First-principles data

| Compound | Case | Theory | Zero-point energy correction to the activation barrier from the adsorbed state [eV] | Vibrational zero-point contribution to the saddle-point energy relative to the reactants at infinite separation [eV] | Zero-point correction to the co-adsorption energy of both molecules before reaction [eV] | ΔZPVE from isolated reactants to isolated products [eV] |
|---|---|---|---|---|---|---|
| hydroxylated α-cristobalite SiO2(101) (single silanols, 4.9 OH/nm²) | reaction O-H* + SiMe(OMe)3 + MeNH2 → O-SiMe(OMe)2* + MeOH + MeNH2 (first ligand exchange), cell area 1.63 nm² | r²SCAN+rVV10 | 0.01 | 0.05 | 0.04 | 0.01 |